rev-vdW-DF2 run on SrPd2Bi (space group R-3m) (remark: doubtful) finished: electronic density of states near the Fermi level (within about 0.4 eV) = 0.482 states/eV per atom
HSE12s run on Sn₂Cu₃Pd₃ (space group No. 25), neutral Pd on the Cu site (site 1 of 2), 32-atom cell finished: electronic density of states near the Fermi level (within about 0.4 eV) = 0.271 states/eV per atom
PBEsol+D3(BJ) run on Ag3Cu2Al5 (space group Cm), neutral Al vacancy (next to 4 Ag, 6 Al and 2 Cu), 30-atom cell finished: electronic density of states near the Fermi level (within about 0.4 eV) = 0.251 states/eV per atom
DFT-r2SCAN run on Ir2RhCo4Ni (space group P4/mmm), neutral Ir vacancy (next to 8 Co and 4 Rh), 32-atom cell finished: electronic density of states near the Fermi level (within about 0.4 eV) = 0.936 states/eV per atom, spin polarisation near the Fermi level = -50.53 %, cell spin magnetic moment = 45.48 Bohr magnetons, maximum atom-resolved spin moment = 2.189 Bohr magnetons